Task: estimate the DFT-r2SCAN result for substitutional nitrogen (N_O) near the interface in an amorphous HfO$_{2}$-on-InGaZn$_{4}$O$_{7}$ stack, both layers amorphous (within non-crystalline InGaZn$_{4}$O$_{7}$, 2.7 Å from interface no. 1) (remark: one site in one model; the glass itself may hold the carrier; the same calculation in HSE06 missed its lab check).
Answer: thermodynamic transition level ε(0/-1) relative to the valence band maximum of amorphous InGaZn$_{4}$O$_{7}$ 1.17 eV

Task: estimate the TASK result for Ti_Zn-H complex near the a-Al$_{2}$O$_{3}$/a-InGaZn$_{4}$O$_{7}$ interface (within non-crystalline InGaZn$_{4}$O$_{7}$, 2.3 Å from interface no. 1) (remark: one site in one model; a metastable level in HSE06; the glass itself may hold the carrier; includes a wider rearrangement of the stack; a lower state of another sort isn't counted; the same calculation in HSE06 missed its lab check).
Answer: thermodynamic transition level ε(+2/+1) relative to the valence band maximum of amorphous InGaZn$_{4}$O$_{7}$ 1.80 eV